| Formula | Case | Method | Remark | Result |
|---|---|---|---|---|
| a-SnO2 | Br on the O site (Br_O), averaged over sites, EF = E_VBM, μ referenced to solid Br2 and molecular O2 | r2SCAN | the same calculation in HSE06 failed its lab check; a learned potential made the glass; only 1 of 6 sites gave a value | formation energy of the defect with charge 0 4.99 eV |
| a-HfSiO4 | interstitial Na atom (Na_i), averaged over sites, EF = E_VBM, μ_Na from bcc Na | r2SCAN | the same calculation in HSE06 failed its lab check; a learned potential made the glass | formation energy of the defect with charge +1 -4.57 eV; formation energy of the defect with charge 0 -0.36 eV |